{"formula": "IrTi3Zr2", "sg": "R-3m", "case": "point defect W_Ti, 1 in 12", "xc": "r2SCAN+SOC", "remark": "doubtful: it includes the strain energy of another functional's geometry", "substitution energy [eV]": 0.31}
{"formula": "epsilon-indium(III) sulfide", "case": "point defect Bi_In, 1 in 16", "xc": "SevenNet-0 (machine-learned potential)", "substitution energy [eV]": 0.53}
{"formula": "CrAu6In", "sg": "P4/mmm", "case": "Co substituting for Cr, 1 in 4", "xc": "optB88-vdW", "remark": "not the ground state; doubtful: it includes the strain energy of another functional's geometry", "substitution energy [eV]": 0.69}
{"formula": "IrIn6Se2S", "sg": "P1", "case": "Te substituting for Se (5-fold site), 1 in 6", "xc": "optB88-vdW", "remark": "doubtful: it includes the strain energy of another functional's geometry", "substitution energy [eV]": 0.46}